Relaxed structures from a DFT study of interstitial Ti at the Lomer edge dislocation in Ge (Fd-3m)

They can include metastable forms and reference structures, such as a clean host or a free molecule. Learned potentials proposed many of the starting structures, and made any amorphous part.

The defect in the dipole's cell (Ge560Ti, charge +2, net moment 2 μB), relaxed in r2SCAN:
561
Lattice="19.962 -20.1924 -2.0262 19.9653 20.1924 1.9898 0 0 16.0607" pbc="T T T"
Ge 20.056 -18.04 -0.018
Ge 18.179 -16.554 -0.018
Ge 22.157 -16.591 -0.021
Ge 20.504 -12.274 -0.019
Ge 24.506 -12.272 -0.024
Ge 16.629 -12.231 -0.014
Ge 12.813 -11.973 -0.015
Ge 18.584 -10.785 -0.016
Ge 22.508 -10.818 -0.022
Ge 26.572 -10.847 -0.026
Ge 10.67 -10.686 -0.011
Ge 14.804 -10.661 -0.014
Ge 8.645 -6.755 -0.009
Ge 12.642 -6.755 -0.012
Ge 16.518 -6.601 -0.014
Ge 20.393 -6.49 -0.019
Ge 24.425 -6.454 -0.024
Ge 28.557 -6.31 -0.027
Ge 32.662 -6.311 -0.03
Ge 10.643 -5.461 -0.01
Ge 6.777 -5.253 -0.008
Ge 14.51 -5.253 -0.012
Ge 18.357 -5.052 -0.017
Ge 22.335 -5.034 -0.02
Ge 26.398 -4.96 -0.026
Ge 34.819 -4.961 -0.033
Ge 30.609 -4.781 -0.029
Ge 9.399 -1.306 -0.01
Ge 11.89 -1.306 -0.01
Ge 5.638 -0.819 -0.004
Ge 15.65 -0.818 -0.016
Ge 1.609 -0.747 -0.002
Ge 19.681 -0.748 -0.018
Ge 23.718 -0.7 -0.022
Ge 37.5 -0.698 -0.037
Ge 27.817 -0.574 -0.029
Ge 33.401 -0.574 -0.034
Ge 19.688 -19.446 1.99
Ge 22.338 -15.158 1.987
Ge 18.362 -15.138 1.991
Ge 20.398 -13.698 1.989
Ge 24.427 -13.737 1.984
Ge 16.524 -13.585 2.001
Ge 10.643 -9.399 2.024
Ge 14.67 -9.39 2.032
Ge 18.566 -9.396 1.996
Ge 22.502 -9.369 1.986
Ge 26.571 -9.344 1.982
Ge 30.609 -9.336 1.979
Ge 8.625 -8.08 2
Ge 12.66 -8.079 1.997
Ge 16.605 -7.959 2.002
Ge 20.494 -7.915 1.99
Ge 24.503 -7.919 1.984
Ge 28.583 -7.828 1.98
Ge 10.644 -4.165 1.999
Ge 6.87 -3.896 2.001
Ge 14.42 -3.896 1.997
Ge 18.17 -3.637 1.991
Ge 22.151 -3.602 1.987
Ge 26.264 -3.5 1.982
Ge 34.956 -3.501 1.976
Ge 30.61 -3.247 1.979
Ge 8.871 -2.592 1.998
Ge 12.417 -2.593 1.997
Ge 5.19 -2.213 2.003
Ge 16.098 -2.213 1.992
Ge 20.048 -2.154 1.99
Ge 24.067 -2.115 1.986
Ge 37.15 -2.113 1.972
Ge 28.237 -1.981 1.982
Ge 32.98 -1.983 1.976
Ge 8.277 1.974 2.001
Ge 13.013 1.974 1.994
Ge 4.11 2.112 2.005
Ge 17.181 2.113 1.99
Ge 21.195 2.151 1.987
Ge 25.136 2.205 1.985
Ge 36.081 2.206 1.974
Ge 28.795 2.547 1.98
Ge 32.42 2.545 1.979
Ge 10.643 3.243 1.998
Ge 6.305 3.498 2.001
Ge 14.983 3.497 1.994
Ge 19.094 3.602 1.99
Ge 23.07 3.638 1.987
Ge 26.817 3.887 1.98
Ge 34.397 3.886 1.977
Ge 30.607 4.063 1.979
Ti 30.61 6.839 1.982
Ge 8.622 7.828 1.999
Ge 12.671 7.827 1.996
Ge 16.751 7.92 1.993
Ge 20.757 7.919 1.988
Ge 24.64 7.968 1.983
Ge 28.463 8.165 1.981
Ge 10.646 9.336 1.997
Ge 14.682 9.345 1.994
Ge 18.749 9.373 1.991
Ge 22.679 9.408 1.985
Ge 26.491 9.514 1.981
Ge 24.736 13.591 1.984
Ge 16.831 13.738 1.993
Ge 20.86 13.702 1.989
Ge 22.896 15.139 1.986
Ge 18.919 15.16 1.989
Ge 20.056 -18.038 3.997
Ge 18.179 -16.552 3.999
Ge 22.157 -16.59 3.995
Ge 20.493 -12.272 3.997
Ge 24.503 -12.271 3.992
Ge 16.594 -12.213 4.005
Ge 12.646 -12.082 4.013
Ge 10.643 -10.752 4.016
Ge 14.666 -10.773 4.007
Ge 18.566 -10.792 4.001
Ge 22.502 -10.82 3.994
Ge 26.57 -10.847 3.99
Ge 8.647 -6.76 4.014
Ge 12.643 -6.758 4.011
Ge 16.523 -6.595 4.01
Ge 20.395 -6.49 3.998
Ge 24.426 -6.454 3.992
Ge 28.557 -6.31 3.988
Ge 32.662 -6.311 3.985
Ge 10.643 -5.464 4.007
Ge 6.779 -5.257 4.008
Ge 14.51 -5.256 4.005
Ge 18.361 -5.049 4.001
Ge 22.336 -5.034 3.995
Ge 26.399 -4.96 3.991
Ge 34.819 -4.961 3.984
Ge 30.609 -4.781 3.987
Ge 9.399 -1.307 4.006
Ge 11.89 -1.306 4.006
Ge 5.638 -0.819 4.011
Ge 15.65 -0.818 4
Ge 1.609 -0.748 4.013
Ge 19.68 -0.749 3.998
Ge 23.718 -0.7 3.995
Ge 37.501 -0.698 3.981
Ge 27.817 -0.575 3.994
Ge 33.401 -0.574 3.986
Ge 7.866 0.559 4.009
Ge 13.422 0.56 4.002
Ge 3.762 0.696 4.013
Ge 17.526 0.697 3.998
Ge 21.563 0.746 3.995
Ge 25.595 0.814 3.995
Ge 35.624 0.816 3.984
Ge 29.36 1.284 3.993
Ge 31.855 1.283 3.991
Ge 10.645 4.778 4.005
Ge 6.438 4.959 4.009
Ge 14.853 4.959 4.002
Ge 18.914 5.035 3.997
Ge 22.887 5.054 3.994
Ge 26.721 5.243 3.987
Ge 34.479 5.253 3.975
Ge 8.594 6.31 4.007
Ge 12.695 6.309 4.004
Ge 16.824 6.455 4.001
Ge 20.853 6.495 3.998
Ge 24.722 6.608 3.997
Ge 28.56 6.777 4.023
Ge 32.635 6.792 3.981
Ge 14.685 10.848 4.002
Ge 18.754 10.823 4
Ge 22.69 10.798 3.996
Ge 26.586 10.795 4.023
Ge 24.652 12.23 3.997
Ge 16.752 12.272 4
Ge 20.76 12.277 3.996
Ge 12.671 12.364 4.004
Ge 19.104 16.592 3.998
Ge 23.085 16.555 3.995
Ge 21.206 18.039 3.995
Ge 30.588 5.386 4.059
Ge 19.687 -19.443 6.005
Ge 22.339 -15.157 6.003
Ge 18.364 -15.134 6.007
Ge 20.4 -13.699 6.004
Ge 24.428 -13.737 5.999
Ge 16.527 -13.585 6.011
Ge 10.644 -9.414 6.021
Ge 14.661 -9.421 6.01
Ge 18.562 -9.397 6.008
Ge 22.501 -9.368 6.001
Ge 26.57 -9.344 5.998
Ge 30.609 -9.336 5.995
Ge 8.627 -8.098 6.015
Ge 12.659 -8.097 6.013
Ge 16.59 -7.979 6.007
Ge 20.491 -7.918 6.005
Ge 24.502 -7.92 6
Ge 28.583 -7.828 5.996
Ge 10.644 -4.167 6.015
Ge 6.87 -3.897 6.016
Ge 14.42 -3.897 6.013
Ge 18.17 -3.637 6.009
Ge 22.151 -3.602 6.003
Ge 26.263 -3.501 5.999
Ge 34.956 -3.501 5.992
Ge 30.61 -3.247 5.996
Ge 8.871 -2.593 6.013
Ge 12.417 -2.594 6.013
Ge 5.191 -2.215 6.018
Ge 16.098 -2.213 6.008
Ge 20.048 -2.153 6.007
Ge 24.067 -2.114 6.003
Ge 37.15 -2.114 5.988
Ge 28.237 -1.983 6.003
Ge 32.981 -1.982 5.995
Ge 8.277 1.974 6.016
Ge 13.013 1.974 6.009
Ge 4.11 2.113 6.02
Ge 17.181 2.113 6.006
Ge 21.199 2.154 6.002
Ge 25.144 2.212 6.001
Ge 36.073 2.22 5.986
Ge 28.819 2.582 5.991
Ge 32.407 2.571 5.992
Ge 10.644 3.243 6.013
Ge 6.305 3.498 6.016
Ge 14.983 3.498 6.01
Ge 19.095 3.602 6.006
Ge 23.074 3.64 6.004
Ge 26.823 3.897 6.004
Ge 34.391 3.904 5.996
Ge 8.621 7.828 6.015
Ge 12.671 7.828 6.012
Ge 16.751 7.921 6.008
Ge 20.761 7.921 6.004
Ge 24.657 7.979 6.003
Ge 28.601 8.119 6.02
Ge 10.645 9.336 6.013
Ge 14.682 9.345 6.01
Ge 18.751 9.371 6.007
Ge 22.687 9.403 6.002
Ge 26.582 9.422 6.005
Ge 24.732 13.596 6.005
Ge 16.831 13.738 6.009
Ge 20.86 13.703 6.005
Ge 22.893 15.142 6.004
Ge 18.918 15.159 6.005
Ge 30.62 4.125 6.082
Ge 20.055 -18.037 8.012
Ge 18.178 -16.552 8.012
Ge 22.157 -16.59 8.009
Ge 20.493 -12.271 8.011
Ge 24.503 -12.271 8.007
Ge 16.592 -12.21 8.016
Ge 12.663 -12.073 8.018
Ge 10.643 -10.762 8.02
Ge 14.67 -10.76 8.017
Ge 18.565 -10.793 8.014
Ge 22.502 -10.82 8.008
Ge 26.57 -10.848 8.005
Ge 8.644 -6.765 8.021
Ge 12.643 -6.763 8.018
Ge 16.515 -6.609 8.017
Ge 20.393 -6.491 8.011
Ge 24.424 -6.454 8.007
Ge 28.557 -6.31 8.004
Ge 32.662 -6.31 8.001
Ge 10.643 -5.471 8.02
Ge 6.779 -5.259 8.022
Ge 14.508 -5.26 8.018
Ge 18.353 -5.058 8.014
Ge 22.334 -5.035 8.011
Ge 26.398 -4.961 8.007
Ge 34.819 -4.961 7.999
Ge 30.609 -4.78 8.003
Ge 9.399 -1.306 8.02
Ge 11.89 -1.305 8.02
Ge 5.638 -0.818 8.026
Ge 15.65 -0.817 8.015
Ge 1.609 -0.745 8.028
Ge 19.682 -0.745 8.012
Ge 23.719 -0.697 8.009
Ge 37.499 -0.693 7.993
Ge 27.821 -0.562 8.005
Ge 33.399 -0.564 8
Ge 7.866 0.56 8.024
Ge 13.423 0.561 8.017
Ge 3.763 0.697 8.027
Ge 17.526 0.698 8.014
Ge 21.565 0.749 8.01
Ge 25.595 0.818 8.01
Ge 35.622 0.823 7.995
Ge 29.362 1.301 8.006
Ge 31.859 1.297 8.007
Ge 10.645 4.778 8.021
Ge 6.438 4.959 8.024
Ge 14.853 4.959 8.017
Ge 18.915 5.036 8.013
Ge 22.891 5.056 8.01
Ge 26.737 5.264 8.007
Ge 34.481 5.265 8.003
Ge 30.611 5.502 8.032
Ge 8.594 6.31 8.022
Ge 12.695 6.309 8.019
Ge 16.824 6.455 8.016
Ge 20.854 6.494 8.012
Ge 24.726 6.608 8.009
Ge 28.599 6.771 8.015
Ge 32.621 6.774 8.009
Ge 14.685 10.848 8.018
Ge 18.754 10.823 8.015
Ge 22.692 10.797 8.009
Ge 26.589 10.772 8.008
Ge 24.662 12.217 8.006
Ge 16.752 12.272 8.016
Ge 20.762 12.275 8.011
Ge 12.671 12.364 8.019
Ge 19.105 16.591 8.014
Ge 23.084 16.556 8.012
Ge 21.206 18.04 8.011
Ge 19.688 -19.444 10.02
Ge 22.339 -15.158 10.017
Ge 18.364 -15.135 10.02
Ge 20.399 -13.699 10.017
Ge 24.427 -13.737 10.014
Ge 16.526 -13.585 10.021
Ge 10.644 -9.413 10.018
Ge 14.66 -9.422 10.024
Ge 18.561 -9.397 10.021
Ge 22.5 -9.369 10.016
Ge 26.57 -9.344 10.012
Ge 30.608 -9.336 10.009
Ge 8.626 -8.098 10.027
Ge 12.66 -8.096 10.024
Ge 16.589 -7.98 10.025
Ge 20.49 -7.918 10.019
Ge 24.501 -7.921 10.014
Ge 28.583 -7.828 10.011
Ge 10.644 -4.166 10.024
Ge 6.87 -3.897 10.028
Ge 14.42 -3.897 10.024
Ge 18.17 -3.636 10.017
Ge 22.151 -3.601 10.017
Ge 26.265 -3.496 10.012
Ge 34.956 -3.499 10.006
Ge 30.61 -3.243 10.009
Ge 8.871 -2.593 10.027
Ge 12.417 -2.594 10.026
Ge 5.191 -2.214 10.033
Ge 16.098 -2.213 10.022
Ge 20.048 -2.152 10.018
Ge 24.067 -2.113 10.017
Ge 37.149 -2.109 10.002
Ge 28.238 -1.975 10.013
Ge 32.981 -1.979 10.006
Ge 8.277 1.974 10.031
Ge 13.013 1.974 10.024
Ge 4.11 2.113 10.035
Ge 17.181 2.114 10.021
Ge 21.198 2.154 10.018
Ge 25.146 2.216 10.015
Ge 36.073 2.217 10.004
Ge 28.83 2.596 10.009
Ge 32.389 2.595 10.009
Ge 10.644 3.243 10.028
Ge 6.305 3.498 10.031
Ge 14.983 3.498 10.025
Ge 19.095 3.603 10.02
Ge 23.074 3.639 10.018
Ge 26.826 3.898 10.011
Ge 34.392 3.898 10.007
Ge 30.61 4.16 10.009
Ge 8.621 7.828 10.03
Ge 12.671 7.828 10.027
Ge 16.751 7.921 10.023
Ge 20.761 7.921 10.018
Ge 24.661 7.983 10.014
Ge 28.591 8.117 10.012
Ge 10.645 9.336 10.028
Ge 14.682 9.344 10.025
Ge 18.751 9.371 10.022
Ge 22.688 9.401 10.015
Ge 26.582 9.431 10.012
Ge 24.737 13.587 10.014
Ge 16.832 13.738 10.024
Ge 20.86 13.702 10.019
Ge 22.898 15.136 10.017
Ge 18.919 15.159 10.021
Ge 20.056 -18.039 12.028
Ge 18.18 -16.552 12.026
Ge 22.157 -16.591 12.024
Ge 20.493 -12.272 12.026
Ge 24.502 -12.271 12.022
Ge 16.594 -12.213 12.026
Ge 12.645 -12.083 12.024
Ge 10.642 -10.752 12.022
Ge 14.665 -10.774 12.027
Ge 18.565 -10.792 12.028
Ge 22.501 -10.821 12.023
Ge 26.57 -10.848 12.02
Ge 8.646 -6.759 12.028
Ge 12.642 -6.759 12.026
Ge 16.523 -6.595 12.022
Ge 20.394 -6.49 12.024
Ge 24.425 -6.453 12.02
Ge 28.557 -6.31 12.018
Ge 32.662 -6.31 12.015
Ge 10.643 -5.464 12.033
Ge 6.779 -5.256 12.036
Ge 14.509 -5.256 12.032
Ge 18.361 -5.048 12.025
Ge 22.335 -5.034 12.025
Ge 26.398 -4.96 12.019
Ge 34.819 -4.961 12.012
Ge 30.609 -4.78 12.016
Ge 9.399 -1.306 12.035
Ge 11.89 -1.306 12.034
Ge 5.638 -0.818 12.041
Ge 15.65 -0.817 12.029
Ge 1.609 -0.746 12.043
Ge 19.681 -0.748 12.027
Ge 23.719 -0.697 12.025
Ge 37.499 -0.693 12.011
Ge 27.821 -0.563 12.021
Ge 33.399 -0.564 12.013
Ge 7.866 0.56 12.039
Ge 13.422 0.56 12.031
Ge 3.762 0.697 12.042
Ge 17.526 0.697 12.028
Ge 21.564 0.747 12.024
Ge 25.595 0.818 12.021
Ge 35.622 0.823 12.012
Ge 29.361 1.301 12.014
Ge 31.858 1.297 12.01
Ge 10.645 4.778 12.035
Ge 6.438 4.959 12.039
Ge 14.853 4.959 12.032
Ge 18.915 5.035 12.027
Ge 22.89 5.057 12.023
Ge 26.737 5.264 12.016
Ge 34.48 5.265 12.012
Ge 30.61 5.503 11.985
Ge 8.594 6.31 12.037
Ge 12.695 6.309 12.034
Ge 16.824 6.454 12.031
Ge 20.854 6.494 12.026
Ge 24.726 6.608 12.018
Ge 28.598 6.771 12.009
Ge 32.62 6.774 12.007
Ge 14.685 10.848 12.032
Ge 18.754 10.822 12.029
Ge 22.692 10.797 12.021
Ge 26.59 10.772 12.018
Ge 24.663 12.216 12.021
Ge 16.753 12.271 12.031
Ge 20.762 12.275 12.025
Ge 12.671 12.364 12.034
Ge 19.103 16.595 12.028
Ge 23.084 16.557 12.023
Ge 21.206 18.041 12.024
Ge 30.622 4.125 13.935
Ge 19.688 -19.445 14.035
Ge 22.337 -15.158 14.032
Ge 18.361 -15.138 14.036
Ge 20.397 -13.698 14.032
Ge 24.426 -13.737 14.029
Ge 16.523 -13.585 14.031
Ge 10.641 -9.399 14.015
Ge 14.669 -9.389 14.001
Ge 18.565 -9.396 14.033
Ge 22.502 -9.368 14.03
Ge 26.571 -9.344 14.027
Ge 30.609 -9.336 14.024
Ge 8.624 -8.078 14.043
Ge 12.659 -8.08 14.04
Ge 16.605 -7.959 14.03
Ge 20.493 -7.916 14.034
Ge 24.503 -7.919 14.029
Ge 28.583 -7.828 14.026
Ge 10.644 -4.165 14.041
Ge 6.87 -3.896 14.043
Ge 14.42 -3.896 14.039
Ge 18.169 -3.637 14.035
Ge 22.151 -3.602 14.032
Ge 26.263 -3.501 14.026
Ge 34.956 -3.501 14.02
Ge 30.61 -3.246 14.024
Ge 8.871 -2.591 14.043
Ge 12.417 -2.593 14.042
Ge 5.19 -2.213 14.048
Ge 16.098 -2.212 14.037
Ge 20.047 -2.154 14.035
Ge 24.066 -2.115 14.031
Ge 37.15 -2.114 14.016
Ge 28.237 -1.982 14.024
Ge 32.98 -1.982 14.017
Ge 8.277 1.974 14.046
Ge 13.013 1.974 14.04
Ge 17.181 2.113 14.036
Ge 21.198 2.153 14.032
Ge 25.145 2.212 14.03
Ge 36.074 2.219 14.022
Ge 28.82 2.583 14.027
Ge 32.408 2.57 14.025
Ge 10.644 3.243 14.043
Ge 6.305 3.498 14.046
Ge 14.983 3.497 14.04
Ge 19.095 3.602 14.035
Ge 23.074 3.639 14.03
Ge 26.823 3.897 14.019
Ge 34.392 3.903 14.018
Ge 8.621 7.828 14.045
Ge 12.671 7.828 14.042
Ge 16.751 7.921 14.038
Ge 20.761 7.92 14.033
Ge 24.657 7.98 14.024
Ge 28.6 8.12 14.004
Ge 10.645 9.336 14.043
Ge 14.682 9.345 14.04
Ge 18.751 9.371 14.036
Ge 22.686 9.403 14.028
Ge 26.581 9.423 14.02
Ge 24.732 13.596 14.021
Ge 16.831 13.738 14.038
Ge 20.86 13.703 14.032
Ge 22.893 15.143 14.029
Ge 18.918 15.16 14.034
Ge 4.11 2.113 14.051
Ge 13.422 0.56 16.047
Ge 17.526 0.697 16.043
Ge 21.564 0.746 16.039
Ge 25.594 0.814 16.036
Ge 35.624 0.817 16.024
Ge 29.36 1.285 16.026
Ge 31.855 1.283 16.027
Ge 14.853 4.958 16.047
Ge 18.914 5.034 16.042
Ge 22.887 5.053 16.039
Ge 26.721 5.245 16.036
Ge 34.479 5.252 16.038
Ge 30.586 5.383 15.96
Ge 12.695 6.309 16.049
Ge 16.824 6.454 16.046
Ge 20.853 6.494 16.041
Ge 24.721 6.608 16.03
Ge 28.562 6.777 16.001
Ge 32.633 6.789 16.034
Ge 14.685 10.848 16.047
Ge 18.753 10.823 16.044
Ge 22.689 10.798 16.035
Ge 26.585 10.797 16.002
Ge 24.651 12.231 16.03
Ge 16.752 12.273 16.045
Ge 20.76 12.277 16.04
Ge 12.671 12.364 16.049
Ge 19.105 16.592 16.043
Ge 23.085 16.555 16.04
Ge 21.207 18.039 16.04
Ge 7.866 0.56 16.054
Ge 3.762 0.696 16.058
Ge 10.645 4.778 16.051
Ge 6.437 4.959 16.054
Ge 8.594 6.31 16.052
